First-principles data

Formula, System, Theory, Remark, Result
otherwise Cl-saturated Si(001)(2×1) containing rebonded SB steps, "reaction Br* + H* → HBr(g) (recombinative desorption) at two neighbouring rebonded atoms at a step's foot (Si-Br and Si-H), 4.73 nm² surface cell", r2SCAN+rVV10, -, "change in the reaction energy on including ZPE, with the products fully separated -0.09 eV"
bare C54-TiSi2(001), "etch step HBr(g) → Br (on 1 Ti) + H (on 1 Si and 1 Ti) (HBr breaking its H-Br bond), 1.57 nm² surface cell", r2SCAN+rVV10, "the surface is metastable, as it has a lower form", change in zero-point energy from the separated reactants to the product 0.05 eV
"fluorinated m-HfO2(-111), F areal density 18.3 × 10¹⁴ cm⁻²", "ligand transfer F* + BCl3 → Cl* + BFCl2, which hands Cl to a top Hf atom (originally bonded to 5 F and 3 O; already with 1 Cl in place of as many F), 1.31 nm² surface cell", r2SCAN+rVV10, "a surface atom is also pulled from its site; the starting surface has a lower form; the surface is metastable, as it has a lower form", ZPE correction to the reaction energy (separated reactants → separated products) 0.01 eV
Si0.5Ge0.5(100)(2×1) with one F per dimer atom, "etch step (*Si)2(*SiF)GeF → the surface without it + GeF2(g) (GeF2 leaving, with its neighbour's F), site with one Ge atom initially bonded to one F (1.74 Å) and three Si (2.40, 2.41, 2.46 Å), 1.22 nm² surface cell", r2SCAN+rVV10, for the first to leave a perfect terrace; one random arrangement of the alloy; other bonds change too, ZPE correction to the reaction energy with products fully separated -0.11 eV
clean Si(001)-(2×1) with its surface layer replaced by Ge, "reaction S (adatom) + Ge (top layer) → S (top layer) + Ge (adatom) (an adatom's exchange into the top layer), 2.36 nm² surface cell", r2SCAN+rVV10, -, ΔE_ZPE of the reaction -0.01 eV
Cu(100) with 1.0 F per nm² on its terrace, "etch step *CuF + *F → CuF2(g) (the Cu is an adatom, and takes F from the terrace), 1.01 nm² cell", r2SCAN+rVV10, the open-shell product is less sure, ZPE correction to the reaction energy with products fully separated -0.02 eV
H-covered Ge(110), "reaction SiH3(g) + H* → SiH4(g) (abstraction by a radical) at a surface Ge atom, 1.36 nm² surface cell", r2SCAN+rVV10, -, "ZPE correction to the reaction energy, separated reactants → separated products 0.07 eV"
vitreous Si2N2O, "reaction Si-N + HBr → Si-Br + H-N of one molecule with one Si-N bond, one 1.73 Å Si-N bond singled out for a low TS, attacked Si center bearing 1 O and 3 N, outgoing N attached to 3 Si with its other bonds 93° and 156° from the one that breaks", r2SCAN+rVV10, a learned potential made the glass; the attacked bond doesn't fully break, reaction-energy zero-point correction ΔZPE (free gas and pristine glass as reference) 0.18 eV
bare RuAl(110), "etch step ClF3(g) → Cl (on 1 Al and 2 Ru) + F (on 1 Al and 2 Ru) + F (on 1 Ru) + F (on 2 Al) (ClF3 breaking its Cl-F bond), 1.00 nm² cell", r2SCAN+rVV10, r2SCAN+rVV10's magnetism here may be an artefact, change in zero-point energy from the separated reactants to the product -0.02 eV
"4H-SiC(0001), otherwise H-terminated", "reaction SiHCl(g) → SiHCl* (addition to dangling bonds; the Si atom bridges the two sites) at two neighbouring top atoms (bare Si and bare Si), 0.98 nm² surface cell", r2SCAN+rVV10, its electronic state is in doubt, "zero-point correction to ΔE_rxn, from the separated reactants to the product 0.12 eV"
BPSG oxide with atomic ratios B/Si = 3/14 and P/Si = 2/14 (simulation cell Si28B6P4O75), "reaction B-O + NH3 → B-NH2 + H-O of one molecule with one B-O bond, breaking one 1.36 Å bond picked to give a low-energy product, where the target B has 3 bonds to O and the outgoing O has 1 to B and 1 to Si, meeting at 149°", r2SCAN+rVV10, the glass is a bond-switching model; other bonds change too, reaction-energy zero-point correction ΔZPE (free gas and pristine glass as reference) 0.10 eV
bare W(110), "reaction MoCl4* → MoCl3* + Cl* (further dissociation; following MoCl5 → MoCl4* + Cl*; the grafted Mo is bonded to four W of the surface), 1.13 nm² cell", r2SCAN+rVV10, a structure isn't fully relaxed, ΔE_ZPE of the reaction 0.00 eV
Mo(110) with 0.9 F per nm² on its terrace, "etch step *MoF5 + *F → MoF6(g) (the Mo is an adatom, and takes F from the terrace), 1.12 nm² cell", r2SCAN+rVV10, the initial surface has a lower form, ZPE correction to the reaction energy with products fully separated 0.02 eV
amorphous Si3N4 surface terminated with 4.3 NH2 and 4.3 NH per nm², "etch step (*N)2(*NH)Si(NH2) + HF(g) → (*N)2SiF(NH2)···*NH2 (HF adding across the Si-N back bond (to *NH), with a neighbouring group of the surface as the proton's relay), at the Si that starts bonded to N at 1.71, N at 1.71, N at 1.81 and N at 1.85 Å, 1.16 nm² cell", r2SCAN+rVV10, "its edge-sharing tetrahedra may be unusually reactive; one patch of a glass that a learned potential made; one site of one small amorphous model; other bonds change too; the surface is metastable, as it has a lower form", zero-point vibrational energy (ZPVE) contribution to the reaction energy from isolated reactants to product 0.13 eV
otherwise unpassivated GaN(10-10) surface, "reaction Cl* + H* → HCl(g) (recombinative desorption) at two bonded surface atoms (Ga-Cl and N-H), 1.32 nm² surface cell", r2SCAN+rVV10, -, "change in the reaction energy on including ZPE, with the products fully separated -0.17 eV"
Re(0001) with 1.0 Cl per nm² on its terrace, "etch step *ReCl3 + *Cl → ReCl4(g) (the Re is an adatom, and takes Cl from the terrace), 1.05 nm² cell", r2SCAN+rVV10, the open-shell product is less sure, ZPE correction to the reaction energy with products fully separated -0.03 eV
"Al2O3(0001) (α phase, bare surface)", "etch step CCl4(g) → CCl3 (near the surface, with no covalent bond to it) + Cl (on 1 Al), where the CCl3 is held as a cation (CCl4 breaking its C-Cl bond), 1.37 nm² surface cell", r2SCAN+rVV10, the product is barely a minimum, change in zero-point energy from the separated reactants to the product 0.03 eV
fluorosilicate glass (SiOF) with 7% F (modelled as Si36F8O68), "reaction Si-F + HF → Si-F + HF of one molecule with one Si-F bond, at one 1.59 Å bond picked as typical, with the attacked Si bonded to 1 F and 3 O, and the leaving F to 1 Si", r2SCAN+rVV10, "the glass is a bond-switching model; an exchange, so it measures only a rearrangement of the glass", "ZPE-corrected minus uncorrected reaction energy (relative to the free gas and the empty glass, by-product released to the gas phase) 0.00 eV"
α-cristobalite SiO2(101) with 4.9 single silanols per nm², "reaction O-SiMe2(NMe2)* + OH → O-SiMe2(OH)* + NMe2 (ligand's substitution by a radical; following O-H* + SiMe2(NMe2)2 → O-SiMe2(NMe2)* + HNMe2; the grafted Si is bonded to one O of the surface), 1.63 nm² cell", r2SCAN+rVV10, -, "ZPE correction to the reaction energy, separated reactants → separated products 0.12 eV"
"Al (111) surface, no adsorbates", "etch step ClF3(g) → Cl (on 1 Al) + 2 F (each on 1 Al) + F (on 2 Al) (ClF3 breaking its Cl-F bond), 1.10 nm² surface cell", r2SCAN+rVV10, -, change in zero-point energy from the separated reactants to the product -0.02 eV
Au(111) with a terrace Br density of 3.4 per nm², "etch step *AuBr + *Br → AuBr2(g) (the Au is an adatom, and takes Br from the terrace), 1.16 nm² surface cell", r2SCAN+rVV10, the open-shell product is less sure, ZPE correction to the reaction energy with products fully separated -0.01 eV
H-covered Ge(001)-2×1, "reaction C (second layer) + Ge (top layer) → C (top layer) + Ge (second layer) (direct exchange between the top two layers; the two bonded atoms swap places directly, with no adatom or vacancy to help), 2.56 nm² cell", r2SCAN+rVV10, -, ΔE_ZPE of the reaction 0.10 eV
amorphous GeSe2, "reaction Se-Se + HF → Se-F + H-Se of one molecule with one Se-Se bond, at one 2.36 Å bond picked as typical, with the attacked Se bonded to 1 Se and 1 Ge, and the leaving Se to 1 Ge and 1 Se at an angle of 98° to the bond", r2SCAN+rVV10, a learned potential made the glass; the attacked bond doesn't fully break, reaction-energy zero-point correction ΔZPE (free gas and pristine glass as reference) -0.01 eV
amorphous MgSiO3, "reaction Si-O + NH3 → Si-NH2 + H-O of one molecule with one Si-O bond, at one 1.56 Å bond picked for a low transition state and for a low product, with the attacked Si bonded to 4 O, and the leaving O to 1 Si and 1 Mg at an angle of 135° to the bond", r2SCAN+rVV10, a learned potential made the glass; other bonds change too; the attacked bond doesn't fully break, reaction-energy zero-point correction ΔZPE (free gas and pristine glass as reference) 0.12 eV
hydrogenated a-Si containing 10 atomic percent hydrogen (represented by H12Si108), "reaction Si-H + H2 → Si-H + H2 of one molecule with one Si-H bond, at one 1.5 Å bond picked for a low transition state, with the attacked Si bonded to 1 H and 3 Si, and the leaving H to 1 Si", r2SCAN+rVV10, "a learned potential made the glass; some cells of the glass have a lower form; an exchange, so it measures only a rearrangement of the glass", "ZPE-corrected minus uncorrected reaction energy (relative to the free gas and the empty glass, by-product released to the gas phase) 0.00 eV"
clean Si(001)-2×1, "reaction Ga (second layer) + Si (top layer) → Ga (top layer) + Si (second layer) (direct exchange between the top two layers; the two bonded atoms swap places directly, with no adatom or vacancy to help), 2.36 nm² cell", r2SCAN+rVV10, a bare dimer is flat rather than buckled in some state, ΔE_ZPE of the reaction 0.01 eV
clean β2(2×4)-reconstructed GaAs(001), "reaction 2 As (top layer) → As2(g) + a dimer vacancy (desorption of a group V dimer) at the two atoms of one dimer (bare As and bare As), dimer in the top layer, surface cell of 2.55 nm²", r2SCAN+rVV10, for the first to leave a perfect terrace, "change in the reaction energy on including ZPE, with the products fully separated -0.04 eV"
bare bixbyite In2O3(111), "ligand transfer O* + BBr3 → O-BBr2* + Br*, which hands Br to a top In atom (originally bonded to 5 O), 1.78 nm² cell", r2SCAN+rVV10, the ligand ends on another atom, change in zero-point energy from the separated reactants to the product 0.04 eV
vitreous AlN, "reaction Al-N + H2O → Al-OH + H-N of one molecule with one Al-N bond, at one 1.86 Å bond picked for a low product, with the attacked Al bonded to 4 N, and the leaving N to 4 Al at angles of 94°, 101° and 139° to the bond", r2SCAN+rVV10, a learned potential made the glass; other bonds change too; the molecule falls apart with no barrier; the attacked bond doesn't fully break, reaction-energy zero-point correction ΔZPE (free gas and pristine glass as reference) 0.16 eV
"bare NiSi(010), in the setting Pnma, whose b is the shortest axis", "etch step Cl2(g) → Cl (on 1 Si) + Cl (on 2 Ni) (Cl2 breaking its Cl-Cl bond), 1.13 nm² cell", r2SCAN+rVV10, "the surface is metastable, as it has a lower form", change in zero-point energy from the separated reactants to the product 0.02 eV
hydroxylated MgO(111) whose bridging OH density is 13.1 nm⁻², "reaction OH* + MeSO3H → O3SMe* + H2O (surface group's replacement), 0.91 nm² surface cell", r2SCAN+rVV10, -, "ZPE correction to the reaction energy, separated reactants → separated products -0.09 eV"
bare NiO(100), "etch step F2(g) → 2 F (each on 1 Ni) (F2 breaking its F-F bond), 1.38 nm² cell", r2SCAN+rVV10, no Hubbard U, change in zero-point energy from the separated reactants to the product 0.01 eV